crystal, space group, system, functional, net spin moment of the cell [μB], largest spin moment on one atom [μB]
rutile GeO2, P42/mnm, "P substituting for O, 1 in 16", DFT (PBEsol), 1, 0.357
rhombohedral Y3AlO6, R3, "Co_Al, 1 out of 4", DFT-LDA, 4, 2.951